Calculated properties

formula  space group  system  functional  calculated Eg [eV]
orthorhombic Sc₃Se  Cmcm  (001) face, 4.2 Å thin film  r2SCAN+D3(BJ)-ATM+SOC  0.00